We ran DFT (PBE) on ordered Sn0.125Ge0.875 [#146] (ε_biax = +3.6% in the (0001) plane, all other strains zero) and found that its mean distance to the nearest neighbour is 2.566 Å, its shortest distance from Ge to its first shell of neighbours is 2.512 Å and its longest distance from Ge to its first shell of neighbours is 2.790 Å.
When AgCoMo3Nb3 [#146] (ε_biax = +1.5% in the (0001) plane, all other strains zero) is calculated with DFT (PBE), the mean distance to the nearest neighbour is 2.571 Å, the shortest distance from Ag to its first shell of neighbours is 2.863 Å and the longest distance from Ag to its first shell of neighbours is 2.894 Å.
We ran PBE+D3(BJ) on I2SSb2Se [#31] (ε_biax = -3% in the (001) plane, all other strains zero) and found that its mean distance to the nearest neighbour is 2.769 Å, its shortest distance from I to its first shell of neighbours is 3.119 Å and its longest distance from I to its first shell of neighbours is 3.139 Å.
When a sheet of Ge3BiSb5Te12 is calculated with DFT (r2SCAN), the mean distance to the nearest neighbour is 2.979 Å, the height between the outermost atoms is 10.85 Å, the lattice constant a is 7.432 Å and the mean distance from the Ge site to its 6 nearest neighbours is 3.000 Å.
We ran DFT (PBE) on RuCo5Cu [P-6m2] (+2.4% shear strain between [0001] and [1-100]) and found that its mean distance to the nearest neighbour is 2.469 Å, its shortest distance from Co to its first shell of neighbours is 2.414 Å and its longest distance from Co to its first shell of neighbours is 2.626 Å.
We ran DFT (PBEsol) on a sheet of MgTiO3 and found that its mean distance to the nearest neighbour is 1.904 Å, its height between the outermost atoms is 3.007 Å, its lattice constant a is 5.141 Å and its mean distance from the Mg site to its 3 nearest neighbours is 1.914 Å.
When monoclinic CuMnO2 (applied [001]–[010] shear of +3.6%) is calculated with DFT (PBEsol) (remark: not the ground state), the mean distance to the nearest neighbour is 1.848 Å, the shortest distance from O to its first shell of neighbours is 1.823 Å and the longest distance from O to its first shell of neighbours is 1.937 Å.
We ran DFT (PBE) on Ga4PAs2Sb [Pm] (on the lattice of In4PAs2Sb) and found that its mean distance to the nearest neighbour is 2.646 Å and its mean distance from the Ga site to its 4 nearest neighbours is 2.706 Å.